First-principles data

| Crystal | Symmetry | Case | Functional | Remark | Result |
|---|---|---|---|---|---|
| TiPdSi | Pnma | Ag replacing Pd, 1-in-8 replacement | r2SCAN | - | ΔE$_{sub}$ 1.88 eV |
| Mg$_3$ScZr$_2$ | C2/m | - | PBEsol | - | DOS within ~0.4 eV of E$_F$ 0.912 states/eV per atom |
| Hf$_3$TiBi$_2$P$_2$ | P3m1 | Ge replacing Bi (next to 6 Hf), 1-in-8 replacement | rev-vdW-DF2 | doubtful: it includes the strain energy of another functional's geometry | ΔE$_{sub}$ -0.34 eV |
| MnFe$_3$Ni$_8$ | C2 | Zn replacing Fe (next to 12 Ni), 1-in-12 replacement | PBEsol | - | DOS within ~0.4 eV of E$_F$ 0.979 states/eV per atom; spin polarisation of the electronic states near the Fermi level -35.58 %; total spin magnetic moment of the cell 61.74 μ_B; maximum local spin moment 3.130 μ_B |
| B2 iron monosilicide | - | Zn replacing Si, 1-in-16 replacement | PBEsol | doubtful: the average over energy may be far from the value at the Fermi level itself, and can even change the other way | DOS within ~0.4 eV of E$_F$ 0.277 states/eV per atom |
| LaPb | I4$_1$/amd | - | PBEsol | - | volume 30.6 A^3/atom |
| Ir$_2$CoPt | R3m | (11$\bar{2}$0) face, 6.7 Å thin film | PBEsol+DMFT | - | largest local d moment surviving at long times in the paramagnet 1.399 μ_B; maximum instantaneous local moment of a d shell 1.831 μ_B; quasiparticle mass renormalization 2.187 |
| RbLiGeF$_6$ | P312 | - | r2SCAN | doubtful | directionally averaged hole effective mass (harmonic mean) 8.226 m0 |
| sodium tin bromide | - | 2D sheet | vdW-DF3-opt1 | - | ionisation energy 6.55 eV |
| CsAlTe$_2$ | C2 | I replacing Te (4-fold site), 1-in-16 replacement | PBEsol+D3 | doubtful: it includes the strain energy of another functional's geometry | ΔE$_{sub}$ 0.18 eV |
| LiScPdGe | F$\bar{4}$3m | (110) face, 4.4 Å thin film | r2SCAN | doubtful | work function Φ 3.10 eV |
| Ba$_6$PdAg$_5$ | C2/m | neutral vacant Ag site (next to 4 Ag, 8 Ba and 2 Pd), 36-atom supercell | HSE06 | - | DOS within ~0.4 eV of E$_F$ 0.700 states/eV per atom |
| SrPb$_3$Ti$_4$O$_{12}$ | Amm2 | Ga replacing Pb (site 1 of 3), 1-in-6 replacement | PBEsol | doubtful: it relaxed to a cell whose proportions differ from the given one's by over 8% | total spin magnetic moment of the cell 1 μ_B; maximum local spin moment 0.212 μ_B |
| BaMg$_2$Au$_2$ | I4/mmm | neutral Au self-interstitial, 25-atom supercell | r2SCAN+D4 | - | DOS within ~0.4 eV of E$_F$ 0.480 states/eV per atom |
| WV$_2$O$_6$ | P4$_2$/mnm | Cl replacing O (site 1 of 2), 1-in-24 replacement | r2SCAN+rVV10 | - | DOS within ~0.4 eV of E$_F$ 0.293 states/eV per atom; spin polarisation of the electronic states near the Fermi level 95.41 %; total spin magnetic moment of the cell 17 μ_B; maximum local spin moment 1.667 μ_B |
| Y$_2$IrPd$_3$Ga$_4$ | P$\bar{4}$m2 | Pt replacing Ir, 1-in-4 replacement | r2SCAN | - | DOS within ~0.4 eV of E$_F$ 0.511 states/eV per atom |
| MnCo3Al2 | P-3m1 | Si substituting for Al (site 3 of 3), 1 in 12 | r2SCAN | - | unit cell dimension a 4.002 Å; c-axis lattice parameter 9.822 Å; average distance from the impurity site to the 8 nearest atoms 2.393 Å; atomic volume change ΔΩ/Ω$_0$ -0.538 % |
| Pd$_5$Ag$_2$Bi | C2/m | - | r2SCAN | - | unit cell dimension a 5.843 Å; lattice parameter b 5.843 Å; c-axis lattice parameter 8.300 Å |
| CsCl-type CaHg | - | (110) face, 15.8 Å thin film | WC | doubtful: it includes the strain energy of another functional's geometry | surface energy per unit area 0.65 J/m² |
| TaNbMoP3 | Cm | (010) surface, 8.2 Å film | AM05 | - | work function Φ 3.96 eV |
| Al6PAs2Sb3 | Cm | - | mBEEF | doubtful: it includes the strain energy of another functional's geometry | formation energy from the elements -0.46 eV atom⁻¹ |
| ScPb$_2$BiO$_6$ | P2$_1$/c | neutral vacant Pb site, relative to the pure elements, supercell of 40 atoms | PBEsol | - | E$_f$ 3.58 eV |
| Y$_6$AlTe$_2$ | P$\bar{6}$2m | neutral Te self-interstitial, 27-atom supercell | r2SCAN | - | DOS within ~0.4 eV of E$_F$ 0.844 states/eV per atom |
| Y$_3$N$_2$ | R$\bar{3}$m | neutral N self-interstitial, 35-atom supercell | PBEsol | - | DOS within ~0.4 eV of E$_F$ 0.522 states/eV per atom |